amorphous InGaZnO4 (cooled at 270 K/ps), In atom (with a share of the trapped electrons; neighbours O at 2.15, 2.20, 2.20, 2.21 and 2.56 Å; nearest metal In at 2.80 Å; 4.25 Å from the defect) at interstitial H (charge -1; as a hydroxyl; nearest metals Ga at 2.3 Å, Ga at 2.8 Å, In at 3.3 Å, In at 3.3 Å and In at 3.6 Å) by LAK on r²SCAN geometries (remark: such values missed their lab check, which had only other elements; a learned potential made the glass; metals trap two of the electrons, and in HSE06 such forms are almost never as stable as charge +1; the sign means little, as η is near 1) => quadrupole coupling C_Q of ¹¹⁵In 105 MHz, field-gradient asymmetry η 0.96